MnGa6 [No. 63]
functional: PBEsol
nearest-neighbor distance averaged over all atoms: 2.498 Å
length of lattice vector a: 7.469 Å
lattice parameter c: 8.874 Å
Ga-site bond distance averaged over the first neighbor shell: 2.849 Å